| compound | space group | method | result |
|---|---|---|---|
| ZnPd₁₂Sc₃ | P4/mmm | r2SCAN | ε_2^inter(0.5 eV) 65; ε_2^inter(0.75 eV) 22; ε_2^inter(1 eV) 14; ε_2^inter(1.25 eV) 13; ε_2^inter(1.5 eV) 14; ε_2^inter(2 eV) 22 |
| Ca2La4Sb3O2 | I4/mmm | r2SCAN+rVV10 | ε_2^inter(0.5 eV) 17; ε_2^inter(0.75 eV) 22; ε_2^inter(1 eV) 5.6; ε_2^inter(1.25 eV) 7.3; ε_2^inter(1.5 eV) 7.4; ε_2^inter(2 eV) 3.5 |
| Pa₂RbCs₂O₇ | I4/mmm | r2SCAN | ε_2^inter(0.5 eV) 12; ε_2^inter(0.75 eV) 3.6; ε_2^inter(1 eV) 1.9; ε_2^inter(1.25 eV) 0.76; ε_2^inter(1.5 eV) 1.1; ε_2^inter(2 eV) 0.85 |
| CuPSe | Pnma | r2SCAN | ε_2^inter(0.5 eV) 16; ε_2^inter(0.75 eV) 7.0; ε_2^inter(1 eV) 5.8; ε_2^inter(1.25 eV) 4.5; ε_2^inter(1.5 eV) 6.0; ε_2^inter(2 eV) 6.4 |
| UPuN2 | R-3m | r2SCAN | ε_2^inter(0.5 eV) 19; ε_2^inter(0.75 eV) 23; ε_2^inter(1 eV) 15; ε_2^inter(1.25 eV) 19; ε_2^inter(1.5 eV) 28; ε_2^inter(2 eV) 13 |
| Zn₃BaF₉ | P6/mmm | r2SCAN | ε_2^inter(0.5 eV) 4.4; ε_2^inter(0.75 eV) 1.5; ε_2^inter(1 eV) 0.37; ε_2^inter(1.25 eV) 0.42; ε_2^inter(1.5 eV) 0.42; ε_2^inter(2 eV) 0.05 |
| GaNi₂La | Pmma | r2SCAN | ε_2^inter(3 eV) 13; ε_2^inter(5 eV) 7.1 |
| AlAuCuZr | P6₃mc | r2SCAN | ε_2^inter(3 eV) 16; ε_2^inter(5 eV) 11 |
| Pd₃MgLa₂Si₄ | P-4m2 | r2SCAN | ε_2^inter(3 eV) 10; ε_2^inter(5 eV) 7.3 |
| Pt₇Ca₂SrB₂ | R-3m | r2SCAN | ε_2^inter(0.5 eV) 51; ε_2^inter(0.75 eV) 45; ε_2^inter(1 eV) 48; ε_2^inter(1.25 eV) 45; ε_2^inter(1.5 eV) 34; ε_2^inter(2 eV) 17 |
| YScRhCu | F-43m | r2SCAN | ε_2^inter(3 eV) 8.4; ε_2^inter(5 eV) 10 |
| Pt₅Co₃ | P4/mmm | r2SCAN | ε_2^inter(0.5 eV) 77; ε_2^inter(0.75 eV) 55; ε_2^inter(1 eV) 48; ε_2^inter(1.25 eV) 42; ε_2^inter(1.5 eV) 36; ε_2^inter(2 eV) 24 |
| LaZrGe3 | P63/mmc | r2SCAN | ε_2^inter(3 eV) 19; ε_2^inter(5 eV) 9.4 |
| Ba3Pd2Ag4 | C2/m | r2SCAN | ε_2^inter(3 eV) 7.5; ε_2^inter(5 eV) 3.5 |
| PtScGe | P-62m | r2SCAN | ε_2^inter(0.5 eV) 7.7; ε_2^inter(0.75 eV) 6.8; ε_2^inter(1 eV) 18; ε_2^inter(1.25 eV) 23; ε_2^inter(1.5 eV) 26; ε_2^inter(2 eV) 16 |
| RuVNbTa | P4mm | r2SCAN | ε_2^inter(0.5 eV) 69; ε_2^inter(0.75 eV) 62; ε_2^inter(1 eV) 51; ε_2^inter(1.25 eV) 42; ε_2^inter(1.5 eV) 32; ε_2^inter(2 eV) 24 |
| Mn₆CaP₄ | P-6m2 | r2SCAN | ε_2^inter(3 eV) 12; ε_2^inter(5 eV) 8.1 |
| AgPtRh | P4/nmm | r2SCAN | ε_2^inter(3 eV) 14; ε_2^inter(5 eV) 3.8 |
| In₃Ir₂Zr₂Y | Amm2 | r2SCAN | ε_2^inter(3 eV) 16; ε_2^inter(5 eV) 9.4 |
| Hf2SnN | R3m | r2SCAN | ε_2^inter(3 eV) 15; ε_2^inter(5 eV) 8.3 |
| CaPd5Sb3 | Cmcm | r2SCAN | ε_2^inter(3 eV) 8.2; ε_2^inter(5 eV) 6.0 |
| Sr4Ir2Ga3 | C2/m | r2SCAN | ε_2^inter(0.5 eV) 41; ε_2^inter(0.75 eV) 31; ε_2^inter(1 eV) 35; ε_2^inter(1.25 eV) 24; ε_2^inter(1.5 eV) 17; ε_2^inter(2 eV) 11 |
| Pt₅Ir | C2/m | r2SCAN | ε_2^inter(3 eV) 12; ε_2^inter(5 eV) 4.4 |
| NbMgGe | P4/nmm | r2SCAN | ε_2^inter(0.5 eV) 14; ε_2^inter(0.75 eV) 11; ε_2^inter(1 eV) 9.1; ε_2^inter(1.25 eV) 8.5; ε_2^inter(1.5 eV) 9.1; ε_2^inter(2 eV) 17 |